Simulation summary

When the migration of a substitutional Ni impurity atom into a neighboring V_Cu in copper (space group Fm-3m) (2.53 Å jump with fractional vector 0, 0.5, 0.5) is calculated with PBEsol (remark: not checked against measurements), the migration barrier is 1.02 eV.

When the jump of one host Si atom into a neighboring Si vacancy in TiSi2 (space group Cmcm) (3.15 Å jump with fractional vector 0, -0.19, 0.5, from the 4c Si site whose nearest neighbor is Si at 2.38 Å to the 4c Si site whose nearest neighbor is Si at 2.51 Å) is calculated with RPBE (remark: not checked against measurements), the migration barrier is 1.47 eV and the backward hop barrier is 1.73 eV.

When the migration of a substitutional Ta impurity atom into a neighboring V_Au in gold (space group Fm-3m) (2.92 Å jump with fractional vector 0, 0.5, 0.5) is calculated with r2SCAN (remark: not checked against measurements; may depend on the cell's size), the migration barrier is 1.36 eV.

When the jump of one solute W atom into a neighboring Ru vacancy in Ru (space group P63/mmc) (2.7 Å jump with fractional vector 1, 1, 0) is calculated with RPBE (remark: not checked against measurements), the migration barrier is 2.00 eV.

When a single Al self-diffusion hop by the vacancy mechanism in OsAl (space group Pm-3m) (3 Å jump with fractional vector 1, 0, 0) is calculated with r2SCAN (remark: not checked against measurements), the migration barrier is 2.60 eV.

When a single Si self-diffusion hop by the vacancy mechanism in iridium monosilicide (space group Pnma) (3.27 Å jump with fractional vector 0, -1, 0) is calculated with RPBE (remark: not checked against measurements; the crystal distorts easily, so it may depend on the cell; may depend on the cell's size; the jump passes through an intermediate minimum), the migration barrier is 1.26 eV.

We ran r2SCAN on the migration of a substitutional Co impurity atom into a neighboring V_Rh in metallic rhodium (space group Fm-3m) (2.69 Å jump with fractional vector 0, 0.5, 0.5) (remark: not checked against measurements) and found that its migration barrier is 1.06 eV.

When the jump of one solute Ir atom into a neighboring W vacancy in W (space group Im-3m) (2.74 Å jump with fractional vector 0.5, 0.5, 0.5) is calculated with RPBE (remark: not checked against measurements), the migration barrier is 1.09 eV.

We ran PBEsol on a single Si self-diffusion hop by the vacancy mechanism in palladium monosilicide (space group Pnma) (3.54 Å jump with fractional vector -0.5, 0, 0.36) (remark: not checked against measurements) and found that its migration barrier is 1.63 eV.

We ran PBEsol on the migration of a substitutional Zn impurity atom into a neighboring V_Al in aluminium (space group Fm-3m) (2.83 Å jump with fractional vector 0, 0.5, 0.5) (remark: not checked against measurements) and found that its migration barrier is 0.38 eV.

When the migration of a substitutional Ga impurity atom into a neighboring V_Ta in tantalum metal (space group Im-3m) (2.86 Å jump with fractional vector 0.5, 0.5, 0.5) is calculated with PBEsol (remark: not checked against measurements), the migration barrier is 0.52 eV.

We ran RPBE on a single Ni self-diffusion hop by the vacancy mechanism in Ni2Al3 (space group P-3m1) (4.01 Å jump with fractional vector 1, 1, 0) (remark: not checked against measurements; the jump passes through an intermediate minimum) and found that its migration barrier is 2.50 eV.